Formula	System	Functional	Remark	Result
gaseous InMe3(OMe2)	name: (dimethyl ether)trimethylindium	G0W0@ωB97X-D3(BJ)//ωB97X-D3(BJ)	not checked against measurements	binding energy of occupied level 2, counted from the highest, with levels of like energy grouped 11.1 eV; binding energy of occupied level 3, counted from the highest, with levels of like energy grouped 12.1 eV; binding energy of occupied level 4, counted from the highest, with levels of like energy grouped 13.1 eV; binding energy of occupied level 5, counted from the highest, with levels of like energy grouped 13.5 eV; binding energy of occupied level 6, counted from the highest, with levels of like energy grouped 14.4 eV; binding energy of occupied level 7, counted from the highest, with levels of like energy grouped 15.0 eV
gaseous SnCl(NH2)3	name: triamidochlorotin	G0W0@ωB97X-D3(BJ)//ωB97X-D3(BJ)	not checked against measurements	binding energy of occupied level 2, counted from the highest, with levels of like energy grouped 11.7 eV; binding energy of occupied level 3, counted from the highest, with levels of like energy grouped 13.2 eV; binding energy of occupied level 4, counted from the highest, with levels of like energy grouped 13.5 eV; binding energy of occupied level 5, counted from the highest, with levels of like energy grouped 16.6 eV; binding energy of occupied level 6, counted from the highest, with levels of like energy grouped 17.1 eV; binding energy of occupied level 7, counted from the highest, with levels of like energy grouped 24.4 eV
gaseous SbMe2(NEt2)	name: (diethylamido)dimethylantimony	G0W0@ωB97X-D3(BJ)//ωB97X-D3(BJ)	not checked against measurements	binding energy of occupied level 2, counted from the highest, with levels of like energy grouped 8.7 eV; binding energy of occupied level 3, counted from the highest, with levels of like energy grouped 10.7 eV; binding energy of occupied level 4, counted from the highest, with levels of like energy grouped 11.0 eV; binding energy of occupied level 5, counted from the highest, with levels of like energy grouped 12.1 eV; binding energy of occupied level 6, counted from the highest, with levels of like energy grouped 12.7 eV; binding energy of occupied level 7, counted from the highest, with levels of like energy grouped 13.0 eV
gaseous Te(OEt)2	name: diethoxotellurium	G0W0@ωB97X-D3(BJ)//ωB97X-D3(BJ)	not checked against measurements	binding energy of occupied level 2, counted from the highest, with levels of like energy grouped 10.4 eV; binding energy of occupied level 3, counted from the highest, with levels of like energy grouped 10.4 eV; binding energy of occupied level 4, counted from the highest, with levels of like energy grouped 11.6 eV; binding energy of occupied level 5, counted from the highest, with levels of like energy grouped 13.2 eV; binding energy of occupied level 6, counted from the highest, with levels of like energy grouped 13.5 eV; binding energy of occupied level 7, counted from the highest, with levels of like energy grouped 14.3 eV
gaseous Mg(tBu)Cl	name: (tert-butyl)chloromagnesium	G0W0@ωB97X-D3(BJ)//ωB97X-D3(BJ)	not checked against measurements	binding energy of occupied level 2, counted from the highest, with levels of like energy grouped 11.3 eV; binding energy of occupied level 3, counted from the highest, with levels of like energy grouped 11.7 eV; binding energy of occupied level 4, counted from the highest, with levels of like energy grouped 12.4 eV; binding energy of occupied level 5, counted from the highest, with levels of like energy grouped 13.2 eV; binding energy of occupied level 6, counted from the highest, with levels of like energy grouped 13.6 eV; binding energy of occupied level 7, counted from the highest, with levels of like energy grouped 15.0 eV
gaseous ZnEt2(OMe2)	name: (dimethyl ether)diethylzinc	G0W0@ωB97X-D3(BJ)//ωB97X-D3(BJ)	not checked against measurements	binding energy of occupied level 2, counted from the highest, with levels of like energy grouped 9.7 eV; binding energy of occupied level 3, counted from the highest, with levels of like energy grouped 11.0 eV; binding energy of occupied level 4, counted from the highest, with levels of like energy grouped 11.8 eV; binding energy of occupied level 5, counted from the highest, with levels of like energy grouped 12.1 eV; binding energy of occupied level 6, counted from the highest, with levels of like energy grouped 12.2 eV; binding energy of occupied level 7, counted from the highest, with levels of like energy grouped 12.9 eV
gaseous AlF3	name: aluminium trifluoride	G0W0@ωB97X-D3(BJ)//ωB97X-D3(BJ)	not checked against measurements	binding energy of occupied level 2, counted from the highest, with levels of like energy grouped 16.0 eV; binding energy of occupied level 3, counted from the highest, with levels of like energy grouped 16.5 eV; binding energy of occupied level 4, counted from the highest, with levels of like energy grouped 17.1 eV; binding energy of occupied level 5, counted from the highest, with levels of like energy grouped 18.3 eV; binding energy of occupied level 6, counted from the highest, with levels of like energy grouped 37.2 eV
gaseous Mg(NHMe)2	name: bis(methylamido)magnesium	G0W0@ωB97X-D3(BJ)//ωB97X-D3(BJ)	not checked against measurements	binding energy of occupied level 2, counted from the highest, with levels of like energy grouped 11.0 eV; binding energy of occupied level 3, counted from the highest, with levels of like energy grouped 11.7 eV; binding energy of occupied level 4, counted from the highest, with levels of like energy grouped 13.6 eV; binding energy of occupied level 5, counted from the highest, with levels of like energy grouped 13.7 eV; binding energy of occupied level 6, counted from the highest, with levels of like energy grouped 14.2 eV; binding energy of occupied level 7, counted from the highest, with levels of like energy grouped 15.3 eV
gaseous Te(NMe2)2	name: bis(dimethylamido)tellurium	G0W0@ωB97X-D3(BJ)//ωB97X-D3(BJ)	not checked against measurements	binding energy of occupied level 2, counted from the highest, with levels of like energy grouped 8.2 eV; binding energy of occupied level 3, counted from the highest, with levels of like energy grouped 9.3 eV; binding energy of occupied level 4, counted from the highest, with levels of like energy grouped 10.9 eV; binding energy of occupied level 5, counted from the highest, with levels of like energy grouped 12.5 eV; binding energy of occupied level 6, counted from the highest, with levels of like energy grouped 13.1 eV; binding energy of occupied level 7, counted from the highest, with levels of like energy grouped 13.7 eV
gaseous AlMe2(tBu)	name: (tert-butyl)dimethylaluminium	G0W0@ωB97X-D3(BJ)//ωB97X-D3(BJ)	not checked against measurements	binding energy of occupied level 2, counted from the highest, with levels of like energy grouped 10.1 eV; binding energy of occupied level 3, counted from the highest, with levels of like energy grouped 11.6 eV; binding energy of occupied level 4, counted from the highest, with levels of like energy grouped 12.5 eV; binding energy of occupied level 5, counted from the highest, with levels of like energy grouped 13.0 eV; binding energy of occupied level 6, counted from the highest, with levels of like energy grouped 13.5 eV; binding energy of occupied level 7, counted from the highest, with levels of like energy grouped 13.8 eV
gaseous InH(OH2)	name: aquahydridoindium	G0W0@ωB97X-D3(BJ)//ωB97X-D3(BJ)	not checked against measurements	binding energy of occupied level 2, counted from the highest, with levels of like energy grouped 11.6 eV; binding energy of occupied level 3, counted from the highest, with levels of like energy grouped 13.5 eV; binding energy of occupied level 4, counted from the highest, with levels of like energy grouped 15.4 eV; binding energy of occupied level 5, counted from the highest, with levels of like energy grouped 19.5 eV; binding energy of occupied level 6, counted from the highest, with levels of like energy grouped 23.9 eV; binding energy of occupied level 7, counted from the highest, with levels of like energy grouped 32.9 eV
gaseous GaCl3(OMe2)	name: trichloro(dimethyl ether)gallium	G0W0@ωB97X-D3(BJ)//ωB97X-D3(BJ)	not checked against measurements	binding energy of occupied level 2, counted from the highest, with levels of like energy grouped 11.6 eV; binding energy of occupied level 3, counted from the highest, with levels of like energy grouped 11.9 eV; binding energy of occupied level 4, counted from the highest, with levels of like energy grouped 12.5 eV; binding energy of occupied level 5, counted from the highest, with levels of like energy grouped 13.0 eV; binding energy of occupied level 6, counted from the highest, with levels of like energy grouped 13.1 eV; binding energy of occupied level 7, counted from the highest, with levels of like energy grouped 14.1 eV